transition-state theory on RPBE with r²SCAN+rVV10's prefactor gives a single Ir adatom at an A step (with a square microfacet) of Re(0001) (remark: the same calculation in r2SCAN+rVV10 missed its lab check on barriers; the prefactor is assumed, and may be tenfold off) a frequency per pathway of exchange descent at the step edge at 25 °C of 0.040 s⁻¹, a frequency per pathway of exchange descent at the step edge at 100 °C of 24 s⁻¹, a frequency per pathway of exchange descent at the step edge at 250 °C of 35000 s⁻¹ and a frequency per pathway of exchange descent at the step edge at 400 °C of 2e+06 s⁻¹. PBEsol on r²SCAN geometries gives interstitial Sb in Nb2N [P-31m] (remark: not checked against measurements; a lower, disordered structure isn't counted; it pushes an atom of N off its site) a dissolution energy of Sb, referenced to bulk Sb of 8.13 eV. r²SCAN+rVV10 with PBEsol's Born charges and ε∞ gives Na/Nb co-doped BaTiO$_3$ perovskite (2 Na replacing Ba and 2 Nb replacing Ti per 8 f.u.) (one quasi-random cell, stress-free, space group Cm, pseudocubic axes a ≤ b ≤ c, single domain at 0 K and fixed strain) (remark: this method missed its lab check; seems to include a switch that may be irreversible; the cell is polar, so this may be a frozen ferroelectric's response) an ε$_r$ along b between E = −1 and +1 MV/cm of 217, a field-induced polarization at 1 MV/cm along the b axis, for the stiffer field polarity of 8.57 μC cm⁻² and a dielectric energy density at 1 MV/cm applied in the less easily polarised sense of the b axis of 3.85 J/cm³. harmonic transition-state theory on RPBE//rev-vdW-DF2 gives the cleavage of CH$_3$CH(CH$_3$)OH* into CH$_3$CH(CH$_2$)OH* and H* on the (111) face of rhodium predosed with 2.5 Me-amd per square nanometre (1.57 nm² cell, Me-amd: N,N'-dimethylacetamidinate) (remark: may be too fast, as any rise to the separated fragments isn't counted; the reactant is unbound in this method, so this means little) a log10 of the forward rate constant in s⁻¹ at 200 °C of 0.1, a log10 of the forward rate constant in s⁻¹ at 300 °C of 2.2 and a log10 of the forward rate constant in s⁻¹ at 400 °C of 3.6. ωB97M-V/SMD//B3LYP-D4 predicts that the aqueous cleavage of the Ga-As bond of Ga(OH)2(H2O)-AsH2 (a cluster model of GaAs) by water (1 further explicit water, in pure water, hydrolysis) (remark: this method missed its lab check; includes the metal's uptake of water; the metal may hold too few waters) has an electronic energy of the second transition state relative to the separated reactants (Ga-O forms and Ga-As breaks) of 3.3 kJ/mol. ωB97M-V/SMD//B3LYP-D4 with 12 explicit outer waters predicts that the aqueous [Zr(C$_2$H$_4$NO$_2$)(OH)(H$_2$O)$_4$]²⁺ ion (pentagonal bipyramidal, singlet, ligand bound by 1 O on N and 1 carbonyl O, protonated at amide N; ligand, in any protonation state: acetohydroxamate) has a total IAO charge of the explicit outer hydration shell of 0.63 e. ωB97X-D3(BJ) gives the gas-phase addition MoO2(acac)2 + SiH2Cl2 → MoO(SiH2ClO)(acac)2Cl (acac: acetylacetonate) an activation entropy at 298 K and 1 bar relative to the separated reactants on the singlet surface of -197.5 J/(mol K) and a zero-point energy correction to the activation enthalpy from separated reactants (singlet pathway) of 5.1 kJ mol⁻¹. HSE06 on r²SCAN geometries predicts that a Ga atom (bonded to 4 O; 3.09 Å from the defect) at interstitial H (charge -1; as a hydroxyl; nearest metals Ga at 2.6 Å, Ga at 2.6 Å, Ga at 2.8 Å, Ga at 2.8 Å and In at 3.0 Å) in amorphous indium-gallium oxide (1:5 In:Ga) (remark: such values missed their lab check; a learned potential made the glass; the structure isn't a minimum in HSE06; metals trap two of the electrons, and in HSE06 such forms are almost never as stable as charge +1; includes a lasting rearrangement of the glass) has a ⁷¹Ga quadrupole coupling C_Q (eQV_zz/h) of 14.4 MHz. optB88-vdW//rev-vdW-DF2 gives the reaction HCOOH* → HCOO* + H* on Ru(0001) precovered with 2.9 PF3 per nm² (1.02 nm² cell) (remark: the same calculation in rev-vdW-DF2 missed its lab check on clean surfaces' barriers; any barrier to entering the layer is left out) an apparent activation barrier, referenced to the gas-phase reactant of -0.64 eV. HSE gives a near-interface interstitial O atom in the HfO$_2$-on-GaN(0001) stack (0.5 Å into the GaN from interface 1, the Ga face, (0001), of GaN against HfO2, bonded to 4 Ga at charge +1, bonded to 1 Ga + 1 Hf + 1 N at charge 0) (remark: one site in one model) an integrated spin density in charge state 0 of 0.00 Bohr magnetons, a shortest interatomic distance from the O atom to a bonded neighbour, N, charge state 0 of 1.449 angstrom and an intrinsic atomic orbital charge, O atom, q = 0 of -0.49 e. DD-RSH-CAM predicts that a Si interstitial in magnesium aluminum oxide spinel [Fd$\bar{3}$m, no. 227] (remark: a lower state may be missing; this method missed its lab check on levels) has a free-to-bound emission linewidth at 300 K (hole capture in charge state -1) of 0.79 eV. r²SCAN predicts that a Zn atom (neighbours O at 1.94, 1.96, 1.99 and 2.01 Å; nearest metal Zn at 3.01 Å) in amorphous gallium-zinc oxide (2:1 Ga:Zn) (quenched, defect-free, sample ID 4) (remark: not checked against measurements; a learned potential made the glass) has an initial-state Zn 1s core-level binding energy shift relative to the Zn average in the defect-free film of -0.38 eV. HSE gives Mg on Al's site next to Si on Al's site in theta-Al2O3 [C2/m] (charge -1, spin 1/2, on the Al site with 4 O at a mean 1.77 Å and the Al site with 6 O at a mean 1.93 Å, about C1 symmetry, nucleus: O with 1 Si at 1.71 Å and 2 Al at 1.87 to 1.90 Å, 1.71 Å from the atom with the most spin) (remark: this charge is never the stable one) a principal component of A(¹⁷O) with the smallest absolute value of -109 MHz, a principal component of A(¹⁷O) with the second-largest magnitude of -110 MHz, a largest-magnitude principal value of the ¹⁷O hyperfine tensor of -139 MHz and a core-polarisation term of the isotropic ¹⁷O HFCC of 5.54 MHz. HSE06 on r²SCAN geometries predicts that a Zn atom (bonded to 4 O; 3.99 Å from the defect) at an O vacancy holding one H (charge -1; as H on metal; the missing O was bonded to 3 In and 1 Zn; nearest metals In at 1.6 Å, In at 2.0 Å, Zn at 2.3 Å, In at 2.7 Å and In at 3.6 Å) in amorphous indium-zinc oxide (1:3 In:Zn) (remark: such values missed their lab check; a learned potential made the glass; it may ionize in a larger cell; metals trap two of the electrons, and in HSE06 such forms are almost never as stable as charge +1) has a ⁶⁷Zn quadrupolar coupling constant C_Q of 20.6 MHz. optB88-vdW//rev-vdW-DF2 gives CHCH$_2$NH$_2$* dissociation to CCH$_2$NH$_2$* + H* on the CoSi$_2$(110) surface exposing both Co and Si (remark: the same calculation in rev-vdW-DF2 missed its lab check; a much lower path may exist) an E$_{TS}$ − E$_{IS}$, with the adsorbed reactant as initial state of 1.49 eV. HSE predicts that a N vacancy adjacent to Zr at the Al position in aluminum nitride (charge 0, spin 1, about Cs symmetry, nucleus: Al with 3 N at 1.89 to 1.92 Å, 2.84 Å from the atom with the most spin) (remark: the isotropic part lacks core polarization) has a ²⁷Al isotropic hyperfine coupling constant of 63.9 MHz and an axial part b of the aluminum-27 hyperfine interaction (A∥ = A$_{iso}$ + 2b) of 7.04 MHz.